{"formula": "free-standing h-BN monolayer with one H2 molecule on it and a four-atom pore (one N and its three neighbours removed) whose 6 edge atoms are replaced by O", "xc": "transition-state theory on r2SCAN+rVV10", "remark": "not checked against measurements; rough, by a factor of ten or more; no tunnelling", "log10 of the through-sheet barrier-crossing rate (s⁻¹ per pore, from the gas phase at 1 bar, 25 °C)": 2.2, "decadic logarithm of the pre-exponential factor for sheet penetration (s⁻¹ per opening, free-gas reference at 1 bar, 25 °C)": 6.2, "log10 of the through-sheet barrier-crossing rate (s⁻¹ per pore, from the gas phase at 1 bar, 400 °C)": 5.3, "decadic logarithm of the pre-exponential factor for sheet penetration (s⁻¹ per opening, free-gas reference at 1 bar, 400 °C)": 7.0}